Simulation summary

PtOsLuGd [F-43m, no. 216] by r²SCAN => largest atomic magnetic moment 7.06 μB, saturation magnetic polarisation J<sub>s</sub> 1.02 T, absolute DOS spin polarization at E<sub>F</sub> 9 %, energy gain of the FM state over the most stable alternative spin configuration 10 meV per magnetic atom